Simulation summary

the gas-phase oxidative addition Ru(cymene) + SiH4 → RuH(cymene)(SiH3) (cymene: p-cymene) was studied in ωB97M-V//ωB97X-D3(BJ) (ωB97X-V for some structures) (remark: this method missed its lab check on transition metals' reaction enthalpies), where its ΔH_rxn at 298 K equals -229.0 kJ mol⁻¹, its Gibbs free energy of reaction at 100 °C and 1 bar equals -166.5 kJ mol⁻¹, its Gibbs free energy of reaction at 200 °C and 1 bar equals -149.4 kJ mol⁻¹, its Gibbs free energy of reaction at 300 °C and 1 bar equals -132.5 kJ mol⁻¹ and its Gibbs free energy of reaction at 400 °C and 1 bar equals -115.8 kJ mol⁻¹.

gaseous In(acac)⁺ (doublet, cation of: (acetylacetonato)indium) was studied in ωB97X-D3(BJ), where its In Hirshfeld charge equals 0.60 e, its q_Hirshfeld(acac) equals 0.40 e, its Hirshfeld spin density on In equals 0.01 and its Hirshfeld spin population on the acetylacetonato ligand equals 0.99.

Within scalar-relativistic r2SCAN, the isolated neutral S–Cr diatomic system (lowest-energy electronic state found) is found to have a relative energy E_rel of the second-lowest vs. the lowest electronic configuration found at 0.4 Å of 0.38 eV, a relative energy E_rel of the second-lowest vs. the lowest electronic configuration found at 0.45 Å of 0.73 eV, a relative energy E_rel of the second-lowest vs. the lowest electronic configuration found at 0.8 Å of 0.11 eV, a relative energy E_rel of the second-lowest vs. the lowest electronic configuration found at 0.9 Å of 0.03 eV, a relative energy E_rel of the second-lowest vs. the lowest electronic configuration found at 1 Å of 0.01 eV and a relative energy E_rel of the second-lowest vs. the lowest electronic configuration found at 1.1 Å of 0.04 eV.

Within hybrid DFT (HSE06), CuSe2 (Pnnm) (r2SCAN structure, axes c < a < b) is found to have a Sharvin conductance per unit area through the (001) plane of 0.523 ×10¹⁵ S/m², a Sharvin conductance per unit area through the (100) plane of 0.616 ×10¹⁵ S/m², a Sharvin conductance per unit area through the (010) plane of 0.445 ×10¹⁵ S/m², a Sharvin conductance per unit area through the (110) plane of 0.586 ×10¹⁵ S/m², a Sharvin conductance per unit area through the (101) plane of 0.558 ×10¹⁵ S/m² and a Sharvin conductance per unit area through the (011) plane of 0.532 ×10¹⁵ S/m².

Within B2GP-PLYP-D3(BJ)//ωB97X-D3(BJ), the gas-phase dissociation NiCl2(SMe2) → NiCl2 + Me2S (remark: not checked against measurements) is found to have a bond dissociation energy at 0 K of 1.17 eV.

A Zn atom (bonded to 4 O at 1.89 to 2.04 Å) in amorphous phase of In-Ga-Zn-O with 1:1:4 cation stoichiometry (quenched, defect-free, sample ID 3) was studied in DFT (r2SCAN) (remark: such values missed their lab check; a learned potential made the glass), where its ⁶⁷Zn NMR quadrupolar coupling parameter C_Q equals -24.8 MHz and its quadrupole asymmetry parameter η equals 0.10.

Within ωB97X-D3(BJ), gaseous SnMe(NMe2)3 (name: tris(dimethylamido)(methyl)tin) is found to have a Sn Hirshfeld charge of 0.63 e, a methyl ligand charge (Hirshfeld) of -0.08 e and a Hirshfeld charge q(NMe2) of each dimethylamido ligand of -0.18 e.

Si–C bond cleavage in Si(OH)₃-C(SiH₃)₃ (SiC or SiCO cluster model) via acid hydrolysis with H₃O⁺ in water (1 M etchant, 3 more waters treated explicitly, direct channel with no intermediate adduct, distinct from the lowest-lying path found) was studied in ωB97M-V/SMD//B3LYP-D4 (remark: this method missed its lab check; probably too high, as the hydronium must stay beside the bond), where its Δ‡G at 25 °C (greatest increase from the reactants or any preceding local minimum) equals 180.2 kJ mol⁻¹.

Within r2SCAN+rVV10, WCl₆/TiN(100), clean surface (not dissociated, surface concentration 0.86E14 cm-2) (remark: at best metastable, as a reacted form is lower in r2SCAN+rVV10) is found to have a Q_Bader(adsorbate), net of -1.51 e, a change in surface work function due to the adsorbate of 2.30 eV and an absolute Hirshfeld spin moment of the adsorbate of 1.93 Bohr magnetons.

gaseous MgO⁺ (doublet, cation of: magnesium monoxide) was studied in ωB97X-D3(BJ), where its zero point energy (ZPE) equals 0.046 eV and its ω_harm equals 741 cm⁻¹.

Within r2SCAN+rVV10, one HCl molecule in methyl-terminated OSG (SiCOH) with Me/Si = 1.0 (Si₂₂C₂₂O₃₃H₆₆ cell) (saddle point at one cell's diffusion bottleneck, centred 1.46 Å from the closest atom of the pristine glass, with a shortest contact of 2.29 Å (H–H)) (remark: the glass is a bond-switching model; the top is approximate, as no saddle converged) is found to have an atoms-in-molecules (AIM) net molecular charge of 0.00 e, a separation of the bonded atoms in the molecule of 1.282 angstrom, a max. atomic displ. (host atoms) of 2.45 angstrom, a host strain energy of 0.23 eV and a residual network strain energy once the penetrant is removed of 0.09 eV.

the gas-phase reaction Sn(NH2)(NMe2)3 → Sn(NMe2)3 + NH2 was studied in CCSD(T)//PBE0-D3(BJ) (remark: not checked against measurements), where its bond dissociation enthalpy (BDE) at 298 K equals 294.4 kJ mol⁻¹.